With hybrid DFT (HSE06), we obtain for a nickel substitutional on lanthanum in hexagonal La2O3 (P-3m1, trigonal) (charge +1, spin 2, about Cs symmetry, nucleus: O with 1 Ni at 1.93 Å and 3 La at 2.35 Å, 1.93 Å from the atom with the most spin) (remark: a lower, rearranged state exists) an isotropic ¹⁷O hyperfine coupling a of -13.2 MHz, an axial ¹⁷O hyperfine coupling b (A∥ = a + 2b) of -6.23 MHz, a quadrupole coupling eQVzz/h of ¹⁷O of -4.10 MHz, a field-gradient asymmetry η of 0.00, a net spin on the atom (in its Voronoi cell) of 0.167 electrons and a net s spin on the atom (in its PAW sphere) of 0.007 electrons.
Calculations on the band of the bend of OH bonded to Al and Si (mixed with the rock of CH3 bonded to Al; the lower in wavenumber of 2 such; one mode per cell) at the reacting site after the step O-SiMe3* + AlMe3 → O-AlMe2* + SiMe4 (earlier: SiMe3(NMe2) binds at O-H and loses NMe2 as HNMe2) on α-cristobalite SiO2(101) with 4.9 single silanols per nm² (1.6 nm² cell) with r²SCAN+rVV10 (remark: such values missed their lab check in r2SCAN+rVV10; the product may have lower forms; less sure, as it couples to atoms that were held) yield a harmonic wavenumber of 556 cm-1 and a harmonic wavenumber with D in place of H of 424 cm-1.